[PBEsol] In2GaAl3N6 [Cm, #8], neutral point defect V_N (next to 3 Al and 1 In), 36 atoms/cell (remark: doubtful): M_tot per cell = 0.182 Bohr magnetons, maximum local spin moment = 0.006 Bohr magnetons
[LDA] tetragonal sodium tantalum oxide [P4/mbm, #127], neutral point defect V_Na, 30 atoms/cell (remark: doubtful): M_tot per cell = 0.186 Bohr magnetons, maximum local spin moment = 0.016 Bohr magnetons
[PBE] rock-salt scandium mononitride [Fm-3m, #225], neutral point defect V_Sc, 32 atoms/cell: M_tot per cell = 1.016 Bohr magnetons, maximum local spin moment = 0.102 Bohr magnetons
[r²SCAN] BaBe3O4 [P-62c], Cl substituting for O (5-fold site), 1 in 32: M_tot per cell = 1 Bohr magnetons, maximum local spin moment = 0.036 Bohr magnetons
[PBE] β-NaS [P63/mmc], neutral S-on-Na antisite (site 2 of 2), 32-atom cell: M_tot per cell = 0.997 Bohr magnetons, maximum local spin moment = 0.263 Bohr magnetons
[r²SCAN+D3(BJ)] Mo4S3Se5 [P3m1, #156], point defect Sc_Mo (site 2 of 4), 1 in every 12 substituted (remark: doubtful): M_tot per cell = 0.153 Bohr magnetons, maximum local spin moment = 0.058 Bohr magnetons
[PBEsol] YScIn2N4 [R3m], Ba substituting for Y, 1 in 4: M_tot per cell = 0.933 Bohr magnetons, maximum local spin moment = 0.094 Bohr magnetons
[rSCAN] Na2PdC2 [P-3m1, #164], point defect Ir_Pd, 1 in every 6 substituted (remark: doubtful): M_tot per cell = 1 Bohr magnetons, maximum local spin moment = 0.609 Bohr magnetons